Compound; Symmetry; Case; Theory; Remark; Result
TaPd6Te (tantalum palladium telluride); P4/mmm; neutral missing palladium atom (next to 8 Pd, 2 Ta and 2 Te), 32-atom cell, from the pure elements; r²SCAN; -; formation energy 1.38 eV
ReTe2; -; (001) film, about 13 Å thick; LDA; -; calculated band gap 0.00 eV
W2ReS3Se3; Cm; sheet, 2 layers; LDA; -; density of states within about 0.2 eV of the Fermi level 0.545 states/eV per atom
Co2PtTe6; P-31m; (10-10) surface, 11.6 Å film; r²SCAN; -; surface energy 0.77 J/m2
As2PS6; P-31m; -; PET-MAD-S 1.6 (machine-learned potential); doubtful: it includes the strain energy of another functional's geometry; formation energy -0.05 eV/atom
Nb8Al; Fmmm; -; r²SCAN; -; "lattice constant a 4.618 Å; lattice constant b 9.823 Å; lattice constant c 14.13 Å"
GdVO4; I41/amd; Ag substituting for V, 1 in 6; RS-DDH; doubtful; calculated widest gap near the Fermi level 2.041 eV
Nb5WC3N3; P3m1; neutral missing carbon atom (site 1 of 3), 48-atom cell; HSEsol; -; density of states within about 0.4 eV of the Fermi level 0.271 states/eV per atom
Y3ScC2Se2; P3m1; -; HSE; -; calculated band gap 0.41 eV
Fe3O4 (iron oxide); Amm2; scandium at the iron position (site 1 of 2), 1 in 18; r²SCAN; -; "density of states within about 0.4 eV of the Fermi level 0.238 states/eV per atom; spin polarisation near the Fermi level -14.83 %; net spin moment of the cell 5 μB; largest spin moment on one atom 3.904 μB"
Ta2NbWS8 (tantalum niobium tungsten sulfide); P3m1; neutral missing niobium atom, 48-atom cell; r²SCAN+rVV10; -; "mean outward shift of the defect site's first shell of neighbours 0.059 Å; largest shift of a host atom 0.071 Å"
MnFeSi (manganese iron silicide); P-62m; (10-10) face, 16.4 Å film; GGA-PBEsol; -; "mean distance to the nearest neighbour 2.333 Å; distance between the film's outermost nuclei 15.03 Å; shortest distance between two atoms 2.245 Å"
BiSb3SeTe5; Cm; -; r²SCAN+D4; doubtful: it includes the strain energy of another functional's geometry; formation energy -0.19 eV/atom
Zr4NbPd3 intermetallic; P4/mmm; (110) face, 7.2 Å film; HSE; -; calculated band gap 0.00 eV
Rb4NiO4; C2/m; (010) surface, 6.3 Å film; vdW-DF; doubtful: it includes the strain energy of another functional's geometry; surface energy 0.53 J/m2
SrMgAu2Ga2 intermetallic; P-3m1; indium at the magnesium position, 1 in 9; HSE; doubtful; substitution energy 0.79 eV
MnAuAg intermetallic; I4mm; (110) face, 7.1 Å film; LDA; -; magnetic moment 1.41 μB/atom
CaAl4 intermetallic; I4/mmm; (100) face, 10.7 Å film; r²SCAN; -; work function 3.88 eV
MgZn7S7Te; P1; neutral magnesium-on-zinc antisite defect (site 2 of 7), 32-atom cell, from the pure elements; r²SCAN-L; doubtful: it includes the strain energy of another functional's geometry; formation energy -1.18 eV
Cs2AgAuCl6; I4/mmm; Te substituting for Cl (next to 1 Ag), 1 in 24; r²SCAN; doubtful; substitution energy 2.87 eV
FrTl2Cl3 (francium thallium chloride); I4/mmm; -; mBEEF; doubtful: it includes the strain energy of another functional's geometry; formation energy -1.50 eV/atom
HfAgCuIn intermetallic; -; (110) film, about 14 Å thick, with Au for the outermost Ag; LDA; -; density of states within about 0.2 eV of the Fermi level 0.441 states/eV per atom
MgVN2 (magnesium vanadium nitride); R-3m; (11-20) face, 7.2 Å film; HSE; -; work function 3.60 eV
Ag2Te2Se; P-1; -; GGA-PBEsol; -; "lattice constant a 4.328 Å; lattice constant b 7.658 Å; lattice constant c 7.671 Å"